Calculated properties

Within rev-vdW-DF2, an ordered monolayer of the phosphonic acid C11H23O3P (R-PO(OH)2 → RPO3H* + H*, R = undec-10-enyl, H* on a surface anion) on bare wurtzite ZnO(10-10) (3.98 molecules per nm², 2 per cell) (remark: this kind of calculation missed its lab check; such tilts were far too large; a proton has passed between the heads, so the equation gives their average form) is found to have an average tilt of the tails away from the perpendicular to the surface of 45 deg. Within HSE06 ΔSCF, an O atom (bonded to 3 Al at 1.79 to 1.97 Å; 3.6 Å from the defect's centre; 2.5 Å into the amorphous Al2O3 from the interface) at an O vacancy with added 2 H (charge +2; 0.1 Å into the amorphous Al2O3 from the interface) in a stack of amorphous Al2O3/amorphous InGa3Zn2O8 heterostructure (remark: atoms' shifts narrowly missed their lab check; one small model of the interface; includes a wider rearrangement of the stack) is found to have a ΔBE (O 1s, same atom, with defect minus without) of 0.46 eV. An O atom (bonded to 3 In; 3.08 Å from the defect) at an O vacancy holding one H (charge -1; as H on metal; the missing O was bonded to 4 In; nearest metals In at 1.7 Å, In at 1.9 Å, In at 2.6 Å, In at 2.6 Å and In at 4.0 Å) in amorphous 10:1:1 indium-gallium-zinc oxide was studied in HSE06 on r2SCAN geometries (remark: such values missed their lab check; a learned potential made the glass; it may ionize in a larger cell; metals trap two of the electrons, and in HSE06 such forms are almost never as stable as charge +1), where its oxygen-17 quadrupolar coupling C_Q equals 3.59 MHz. An ordered monolayer of the amine C12H27N (R-NH2 → RNH2*, R = dodecyl) on clean RuAl(110) surface (grafting density 3.99 molecules/nm², 1 per simulation cell) was studied in optB88-vdW on rev-vdW-DF2 geometries (remark: not checked against measurements; r2SCAN+rVV10's magnetism here may be an artefact), where its energy of reaction per attached molecule starting from the unfunctionalised substrate and the gas (negative if downhill) equals -2.37 eV. The band of the symmetric C-H stretch of CH3 bonded to Al (one mode per cell) at the reacting site after the step AlMe3 → AlMe2* + Me* on clean Mo(110) surface (A_cell = 1.1 nm²) was studied in rev-vdW-DF2 (remark: not checked against measurements; the product may have lower forms), where its surface-normal component of the infrared intensity per cell equals 8.5 km/mol. Within r2SCAN+rVV10, a shorted metal-ferroelectric-metal structure of Pca2_1 Hf0.5Zr0.5O2(001) with Mo(110) as top and bottom electrodes (8 cation planes thick, ordered alloy, bcc Mo strained to fit the film, single domain, polarization counted from cubic fluorite, with Ge in place of all the outermost cations at its top interface, polarized away from the top interface, at the interface that the polarization points toward) (remark: not checked against measurements; an interface reacted; the film became distorted at an interface; the film reconstructed here) is found to have an areal density of Zr(film)–Mo(electrode) contacts of 13.9 per nm², a closest Zr(film)···Mo(electrode) contact of 2.83 Å and a mean contact distance d(Zr_film–Mo_electrode) of 3.22 Å. Within harmonic transition-state theory on rev-vdW-DF2, SiH3Cl* → SiH2Cl* + H* on Cl-precovered Co/Si-terminated CoSi(100) (8.5 Cl/nm²) (lateral cell area: 1.17 nm²) (remark: this method missed its lab check on clean surfaces' barriers; the surface itself rearranges; the layer rearranges into a higher form than its reference, and a lower one may exist) is found to have a log10 of the reverse reaction rate per site in s⁻¹ at unit coverages and 300 °C of 9.5. the reaction CH3OH* → CH2OH* + H* on Ru(0001) precovered with 1.3 (Cp) per nm² (1.59 nm² cell) was studied in RPBE//rev-vdW-DF2 (remark: any barrier to entering the layer is left out), where its energy of the activated complex relative to the reactant in the gas phase equals 0.95 eV. A Ti–N defect pair (Ti_Si–N_C) in 4H-SiC (P63mc, #186) (4H polytype, charge +1, on the C site with 4 Si at 1.88 to 1.90 Å and the Si site with 4 C at 1.88 to 1.89 Å, atom: N with 3 Si at 1.86 to 1.87 Å and 1 Ti at 2.03 Å, part of the defect) was studied in r2SCAN ΔSCF (remark: such values missed their lab check), where its ΔE_B(N 1s) relative to N_C (q = +1) equals -0.50 eV, its N 1s initial-state CLS vs. N_C (q = +1) equals -0.53 eV and its core-hole screening contribution to the N 1s binding-energy shift with respect to substitutional N_C with charge +1 equals 0.03 eV. Within HSE06 on r2SCAN geometries, an O atom (bonded to 2 Ga and 1 Zn; 3.92 Å from the defect) at an O vacancy (charge 0; the missing O was bonded to 3 Ga; nearest metals Ga at 1.5 Å, Ga at 1.7 Å, Ga at 2.4 Å, Ga at 3.1 Å and Ga at 3.4 Å) in Ga-Zn-O in the amorphous phase (Ga:Zn at. ratio 5:1) (remark: such values missed their lab check; a learned potential made the glass) is found to have an oxygen-17 quadrupolar coupling C_Q of 5.30 MHz. The etch step ClF3(g) → ClF2 (on 1 O) + F (on 1 Zr) (ClF3 breaking its Cl-F bond) on bare monoclinic ZrO2(-111) slab (1.33 nm² slab model) was studied in RPBE//r2SCAN+rVV10 (remark: not checked against measurements), where its ΔE (separated reactants → product) equals -0.78 eV and its energy change for the same dissociation from isolated reactants to the lowest-energy product found, in any bonding arrangement equals -1.92 eV. the gas-phase dissociative electron attachment e⁻ + SiCl2(OSiMe3) → SiCl(OSiMe3)⁻ + Cl was studied in CCSD(T)//ωB97X-D3(BJ) (remark: not checked against measurements), where its thermochemical threshold at 0 K equals 2.20 eV. The reaction O-H* + AlH3(NMe3) → O-AlH2(NMe3)* + H2 (first ligand exchange) on α-cristobalite SiO2(101) with 4.9 single silanols per nm² (1.63 nm² cell) was studied in HSE06-D3(BJ)//r2SCAN+rVV10 with a ωB97M-V cluster correction (remark: not checked against measurements), where its initial-state adsorption energy ΔE_ads (negative if energetically favourable) equals -0.78 eV, its E(separated products) − E(separated reactants) equals -2.03 eV, its reaction energy ΔE_r before product desorption, referenced to the separated reactants equals -2.12 eV and its desorption energy of the gaseous byproduct equals 0.08 eV. Within HSE06 hybrid DFT, a Hf–Hf defect pair (Hf_La–Hf_La) in hexagonal La2O3 (charge +1, spin 1/2, about C1 symmetry, nucleus: La with 7 O at 2.38 to 2.73 Å, 3.99 Å from the atom with the most spin) (remark: this charge is never the stable one; the isotropic part lacks core polarization) is found to have a lanthanum-139 principal hyperfine constant closest to zero of 21.9 MHz, a middle eigenvalue of the ¹³⁹La hyperfine interaction tensor (ordered by absolute value) of 22.9 MHz and a largest-magnitude principal value of the HFC tensor A(¹³⁹La) of 23.8 MHz. the gas-phase ion-pair formation e⁻ + MnCp(CO)(N2) → MnCp(N2)⁻ (as loosely held pieces) + CO⁺ + e⁻ was studied in r2SCAN-D4//ωB97X-D3(BJ) (remark: not checked against measurements; a ground state's spin is unsure), where its thermochemical threshold at 0 K equals 15.28 eV. Within HSE06-D3(BJ)//r2SCAN+rVV10, the etch step Cl2(g) → Cl (on a further Ge) + Cl (on the site's neighbour Ge), with the surface's Ge-Ge and Ge-Ge parted, and Ge-H formed (the first reaction of Cl2 near the Ge-Ge back bond of (*Ge)3GeH) on (111)-oriented germanium in which every top surface atom carries one H atom (1.25 nm² slab model) (remark: not checked against measurements) is found to have a binding energy of the reactant to the surface (negative if bound) of -0.26 eV and a ΔE (separated reactants → product) of -0.91 eV. HfN (Fm-3m, #225) was studied in PBEsol on rescaled r2SCAN geometries (remark: not checked against measurements), where its bulk Sharvin conductance per unit area in the [10-1] direction at 300 K equals 1.17 ×10¹⁵ S/m². The recoil ejection of O from the surface of fluorinated α-Al2O3(0001), with 15.3 bridging F per nm², then modified (O replaced by 2 F: 0.7 per nm²) (kick along the outward normal to the O atom, which has 3 O-Al bonds to the surface and lies 4.54 Å below the highest atom, 1.37 nm² cell at 0 K) was studied in r2SCAN molecular dynamics (remark: not checked against measurements; it probably has to squeeze past another atom; from the kinematics of one elastic head-on hit from behind, so not a sputtering threshold), where its min. He ion impact energy for threshold recoil equals 38.1 eV, its min. Ne ion impact energy for threshold recoil equals 24.7 eV, its min. Ar ion impact energy for threshold recoil equals 29.9 eV, its min. Kr ion impact energy for threshold recoil equals 45.4 eV, its min. Xe ion impact energy for threshold recoil equals 63.1 eV and its minimum incident electron energy to transfer the threshold recoil energy equals 155 keV. The reaction La(tfac)* + 2 Cl* → La vacancy + LaCl2(tfac)(g) (tfac = trifluoroacetylacetonate) at a top La atom (originally bonded to 8 Cl) on (10-10) LaCl3 surface (A = 1.96 nm² per surface cell) was studied in RPBE//r2SCAN+rVV10 (remark: not checked against measurements), where its energy to desorb the etch product equals 1.52 eV. The band of the bend of CH bonded to two C and Hf (mixed with the C-C stretch of CH bonded to two C and Hf; antisymmetric deformation of CH3 bonded to N; the highest in wavenumber of 6 such; 2 modes per cell) at the reacting site after the step HfCp(NMe2)3 → Hf(C5H5)(NMe2)2* + NMe2* on bare Si(100), with buckled dimers (p(2×2)) (1.2 nm² cell) was studied in GGA-PBEsol (remark: not checked against measurements; the product may have lower forms; rough, from few k-points), where its infrared band strength per cell, summed over the two in-plane axes equals 14 km/mol. A Zn atom (bonded to 5 O; 3.46 Å from the defect) at interstitial H (charge -1; as H on metal; nearest metals Zn at 1.7 Å, Zn at 1.7 Å, Zn at 1.7 Å, Zn at 3.3 Å and Zn at 3.4 Å) in In-Zn-O in the amorphous phase (In:Zn at. ratio 1:5) was studied in r2SCAN meta-GGA (remark: not checked against measurements; a learned potential made the glass; usually not the lowest form at this charge; without the cell's charged background, about 0.2 eV higher per unit of positive charge; with the core hole its sign may differ), where its Zn 1s binding energy shift in the initial-state approximation, relative to the Zn mean in the pristine film equals 0.00 eV and its ΔE_B(Zn 1s, initial state) with respect to the same site in the defect-free cell equals 0.07 eV. Within r2SCAN with HSE06 band edges + a polaron self-interaction correction, Cu on the Ga site in Ga3AlP4 (P-43m, #215) (atomically ordered alloy) (remark: less sure for a partly filled d or f shell; may be too deep; this method missed its lab check) is found to have a charge-state transition level (−/2−) referenced to the VBM of 1.15 eV and a charge-state transition level (−/2−) under the CBM of 1.14 eV. Pt at a substitutional site in cubic diamond (C) (charge -1, spin 3/2, about Td symmetry, nucleus: C with 4 C at 1.49 to 1.56 Å, 2.59 Å from the atom with the most spin, mean of 12 alike) was studied in r2SCAN on HSE06 geometries, where its Voronoi spin population of the atom equals 0.013 electrons. A Zn atom (bonded to 4 O; 2.71 Å from the defect) at interstitial H (charge -1; as H on metal; nearest metals Zn at 1.5 Å, Zn at 1.8 Å, Zn at 2.1 Å, Zn at 2.7 Å and Zn at 3.1 Å) in amorphous In-Zn oxide (In:Zn = 1:3) was studied in r2SCAN meta-GGA (remark: such values missed their lab check; a learned potential made the glass; usually not the lowest form at this charge), where its ⁶⁷Zn quadrupole coupling C_Q (eQV_zz/h) equals -15.0 MHz and its η_Q equals 0.26. Within HISS, missing Al atom near the interface of an Al2O3 film on Al0.25Ga0.75N(0001) (0.8 Å inside Al0.25Ga0.75N from its Ga-polar (0001) interface with Al2O3 (interface 1), bonded to 3 N and 1 O) (remark: one site in one model; shallow levels aren't counted; the defect moves or rebonds away from this site; includes a wider rearrangement of the stack) is found to have a most stable defect charge state with the Fermi energy at the valence-band maximum of Al0.25Ga0.75N of 4 e and a q (E_F at Al0.25Ga0.75N CBM) of -3 e. Within HSE06 on r2SCAN+rVV10 geometries, a cell of 16 TiO2 units in the α-PbO2 structure with 1 Ti exchanged for Pb and 2 O for F (relaxed to zero stress, lowest-energy configuration sampled) (remark: the same calculation in r2SCAN+rVV10 missed its lab check; the rutile cell can't hold a distortion that may lower it; the α-PbO2-type cell is partly reconstructed; these methods wrongly put other TiO2 phases below rutile; the α-PbO2-type cell's phonons weren't tested) is found to have an E_rel (rutile reference) of -16.9 meV per formula unit. Within LDA on PBEsol geometries, amorphous solid Rh65Ta35 (melted and then quenched) (remark: a learned potential made the glass) is found to have an electronic DOS N(ε_F) per atom of 0.68 states/(eV atom). A Ga atom (bonded to 4 O; 3.34 Å from the defect) at two interstitial H from a split H2 (charge 0; as one H on metal and a hydroxyl; the metals nearest to either H are Zn at 1.7 Å, Zn at 1.7 Å, Zn at 2.3 Å, Ga at 2.4 Å and Ga at 2.6 Å) in low-density a-InGaZnO4 (ρ = 5.53 g/cm³) was studied in r2SCAN meta-GGA (remark: such values missed their lab check; a learned potential made the glass), where its NQCC C_Q for Ga-71 equals 16.7 MHz and its η_Q equals 0.89. a shorted metal-ferroelectric-metal structure of Pca2_1 HfO2(001) with Mo(110) as top and bottom electrodes (8 cation planes thick, bcc Mo strained to fit the film, abrupt single-domain model, polarization counted from cubic fluorite, with 1/2 O removed and 1/2 N added for each outermost cation at its top interface, polarized away from the top interface) was studied in PBEsol on r2SCAN+rVV10 geometries (remark: not checked against measurements; includes any change in the interface's reconstruction), where its energy change from the stoichiometric interface (relative to O2 and N2 at 0 K, uncorrected) equals 1.94 eV per O replaced. the reaction Ir(MeCp)(chd)* → Ir(cyclo[CH2CHCHCHCHCH])(MeCp)* + H* on Ir(211) precovered with 1.6 (MeCp) per nm² (1.82 nm² cell, chd: 1,3-cyclohexadiene) was studied in harmonic transition-state theory on rev-vdW-DF2 (remark: this method missed its lab check on clean surfaces' barriers; an adsorbate's ring lies on the surface, and has nearly left its metal; may be too fast, as any rise to the separated fragments isn't counted), where its log10 k_fwd (s⁻¹) at 200 °C equals 4.2, its log10 k_fwd (s⁻¹) at 300 °C equals 5.7 and its log10 k_fwd (s⁻¹) at 400 °C equals 6.8. Within LDA on r2SCAN+rVV10 geometries, a free-standing (101) film of 6 cation layers cut from tetragonal (P42/nmc) HfO2 (indexed on a 3.6 × 3.6 × 5.2 Å cell, with 2 H2O taken up on each face, doped with 1 Al for Hf and 1 interstitial H per 45 Å² cell, dopants in the middle layers) (remark: not checked against measurements; the doped film is only metastable) is found to have an E_sol (from α-Al2O3 and H2O, releasing m-HfO2) of 0.890 eV per Al. Within RPBE//rev-vdW-DF2, dissociation of adsorbed SiF3I into SiF3* and I* on Si-terminated Mo5Si3(110) (remark: the reactant is unbound in this method, so this means little) is found to have an E_TS − E_IS, with the adsorbed reactant as initial state of 0.26 eV.